## Hf<sub>2</sub>TiNi intermetallic in No. 123
LAK results
density of states within about 0.4 eV of the Fermi level: 1.065 states/eV per atom

## ordered FeIr<sub>2</sub>Ga<sub>0.5</sub>Al<sub>0.5</sub> in No. 123, neutral Ir-on-Al antisite (IrAl), supercell of 32 atoms
DFT (r2SCAN) results
density of states within about 0.4 eV of the Fermi level: 0.406 states/eV per atom
spin polarisation near the Fermi level: -33.53 %
net spin moment of the cell: 35.72 μB
largest spin moment on one atom: 3.456 μB

## La2Rh3CuGa4 in P-4m2, In substituting for Ga (site 2 of 3), 1 in 16
hybrid DFT (HSE06) results
density of states within about 0.4 eV of the Fermi level: 0.553 states/eV per atom

## VRu<sub>2</sub>Ga intermetallic in No. 225, neutral Ga-on-vanadium antisite (Ga<sub>V</sub>), supercell of 32 atoms
hybrid DFT (HSE06) results
density of states within about 0.4 eV of the Fermi level: 0.245 states/eV per atom

## barium iridium oxide Ba<sub>2</sub>Ir<sub>3</sub>O<sub>9</sub> in No. 197, H dopant on an O site (HO) (site 2 of 2), 1 in every 18 substituted
hybrid DFT (HSE06) results
density of states within about 0.4 eV of the Fermi level: 0.243 states/eV per atom

## molybdenum rhenium tin sulfide Mo<sub>2</sub>ReSnS<sub>8</sub> in No. 8, Sb dopant on a Mo site (SbMo), 1 in every 4 substituted
TM results
density of states within about 0.4 eV of the Fermi level: 0.231 states/eV per atom

## Mg<sub>2</sub>ScPd<sub>3</sub> intermetallic in No. 123
MS-PBEl results
density of states within about 0.4 eV of the Fermi level: 0.428 states/eV per atom

## IrCuAl<sub>2</sub> intermetallic in No. 225, Zn dopant on an Al site (ZnAl), 1 in every 16 substituted
DFT (PBEsol) results
density of states within about 0.4 eV of the Fermi level: 0.367 states/eV per atom